First-principles data

## a shorted capacitor of monoclinic (P21/c) ZrO2 (001) between Ir(110) electrodes, 8 cation planes thick, clamped to the polar phase's lattice, twofold axis a along the polar phase's long axis, fcc Ir strained to fit the film, abrupt single-domain model
RPBE on r2SCAN+rVV10 geometries results
remark: the same calculation in HSE06 missed its lab check
electron barrier height averaged over both interfaces: 1.25 eV
(Φp,top + Φp,bottom)/2: 2.51 eV

## the gas-phase dissociation CrCp(CO)2(NO)⁺ → CrCp(CO)(NO) + CO⁺
ωB97M-V//ωB97X-D3(BJ) results
remark: not checked against measurements; the double hybrid and the other functionals disagree; spin-contaminated
reaction energy for dissociation at 0 K: 8.30 eV